Computed values

## orthorhombic Li1 Rh3 (space group No. 44), orientation-averaged, single crystal, diffuse surface scattering (p = 0)
RPBE + a Boltzmann size-effect model results
remark: not checked against measurements; its bulk resistivity comes from a calculation that missed its lab check
electrical resistivity as a 5 nm thin film at 295 K: 22.6 uOhm cm
electrical resistivity as a 10 nm thin film at 295 K: 18.6 uOhm cm
electrical resistivity as a 20 nm thin film at 295 K: 16.6 uOhm cm
electrical resistivity as a 50 nm thin film at 295 K: 15.4 uOhm cm

## orthorhombic In1 Lu2 Ni2 (space group No. 65), (010)-oriented top face, current direction [001], single-crystalline, specularity p = 0, a axis shorter than b
r²SCAN + a Boltzmann size-effect model results
remark: not checked against measurements; its bulk resistivity comes from a calculation that missed its lab check
electrical resistivity as a 5 nm thin film at 295 K: 16.3 uOhm cm
electrical resistivity as a 10 nm thin film at 295 K: 14.4 uOhm cm
electrical resistivity as a 20 nm thin film at 295 K: 13.3 uOhm cm